Task: estimate the r2SCAN+rVV10 result for AlTa4Se8 (F-43m).
Answer: V/N 21.6 Å³/atom

Task: estimate the hybrid DFT (HSE06) result for SnCd3Cu9Sb3Se13 (No. 146).
Answer: V/N 23.9 Å³/atom